DFT results

| formula | symmetry | system | method | result |
|---|---|---|---|---|
| La3OY | Pm-3m | - | HSE06 | volume 28.1 Å³/atom |
| Al2MoNi | Fm-3m | (001) in-plane biaxial strain of +2% | PBEsol | resistivity times mean free path, ρλ (in the basal plane) 6.976 10⁻¹⁶ Ω m²; resistivity times mean free path, ρλ (along c) 7.311 10⁻¹⁶ Ω m²; mean in-plane stress, positive in tension 4.148 GPa |
| Au2RhSc | P4/mmm | uniaxially strained by -3% along [110] | PBEsol+DMFT | largest lasting moment of a d shell in the paramagnet 0.020 μB; largest instantaneous moment of a d shell 1.144 μB; mass enhancement of the quasiparticles 1.016 |
| K4NbO12Ta3 | Im-3m | - | SevenNet-0 (machine-learned potential) | energy of formation -2.64 eV/atom |